Within SevenNet-l3i5 (machine-learned potential), TaNbV2Cr2 (Imm2) (1 + 1 superlattice) is found to have a ΔE$_{f}$ of -0.2 eV/atom. tetragonal Ta$_{4}$AuGa (I422) was studied in DFT-PBEsol, where its ΔE$_{f}$ equals -0.1 eV/atom. Within DFT-HSE06, orthorhombic Mn$_{2}$FeIr$_{2}$CoAlGa (Pmm2) (periodic 1/1 multilayer) (remark: doubtful: the cells may differ in a second way, such as a distortion that only some of them made, so their differences needn't come from the stated change) is found to have a ΔE$_{f}$ of -0.5 eV/atom. Within RPA@r2SCAN, tetragonal VCoGe$_{2}$ (P4/nmm) is found to have a ΔE$_{f}$ of -0.1 eV/atom. Within SG4, 6R-TaS$_{2}$ (remark: doubtful: it includes the strain energy of another functional's geometry) is found to have a ΔE$_{f}$ of -1.1 eV/atom. In experiments on TaS2 (phase not stated), the formation enthalpy is -84.6 kcal/mol (298 K). Within DFT-r2SCAN, tetragonal TaNbFe$_{4}$Pt$_{2}$ (P4/mmm) (periodic 1/1 multilayer) (remark: doubtful: it includes the strain energy of another functional's geometry) is found to have a ΔE$_{f}$ of -0.2 eV/atom. Within vdW-DF3-opt1, tetragonal Hf$_{4}$ZnSn (P4/mmm) (periodic 1/1 multilayer) is found to have a ΔE$_{f}$ of -0.2 eV/atom. Within RPA@r2SCAN, beta-MoB$_{2}$ (R$\bar{3}$m) is found to have a ΔE$_{f}$ of -0.4 eV/atom. Measurements on MoB2 (phase not stated) find a formation enthalpy of -23 kcal/mol, or -0.332 eV/atom (298 K). Within DFT-PBEsol, Th2CuAgAs2O2 (P-4m2) is found to have a ΔE$_{f}$ of -1.9 eV/atom. Zr2InGa (Cmmm) was studied in r2SCAN+rVV10 (remark: doubtful: it includes the strain energy of another functional's geometry), where its ΔE$_{f}$ equals -0.5 eV/atom. Within SevenNet-0 (machine-learned potential), monoclinic ScInNb$_{2}$O$_{8}$ (P2) (periodic 1/1 multilayer) is found to have a ΔE$_{f}$ of -2.6 eV/atom. Within MACE-MPA-0 (machine-learned potential), orthorhombic Sc$_{2}$CoNiZn$_{2}$ (Pmma) (periodic 1/1 multilayer) is found to have a ΔE$_{f}$ of -0.4 eV/atom. tetragonal CdSnN$_{2}$ (I$\bar{4}$2d) was studied in vdW-DF2 (remark: doubtful: it includes the strain energy of another functional's geometry), where its ΔE$_{f}$ equals 0.2 eV/atom. Within MS2, orthorhombic Pd$_{2}$B (Pnnm) (remark: doubtful: it includes the strain energy of another functional's geometry) is found to have a ΔE$_{f}$ of -0.2 eV/atom. Within DFT-HSE06, VTe2 (P-3m1) (remark: doubtful: it includes the strain energy of another functional's geometry) is found to have a ΔE$_{f}$ of -0.5 eV/atom. orthorhombic Sc$_{2}$Zr$_{3}$Ti$_{3}$P$_{4}$ (Pmm2) (periodic 1/1 multilayer) was studied in DFT (LDA) (remark: doubtful: it includes the strain energy of another functional's geometry), where its ΔE$_{f}$ equals -1.1 eV/atom.